ordered MoS₀.₂₅Se₀.₅Te₁.₂₅ (Cm), Se-site N (site 2 of 2), substituted fraction x = 1/4; rVV10; calculated energy gap between occupied and unoccupied states: 0.000 eV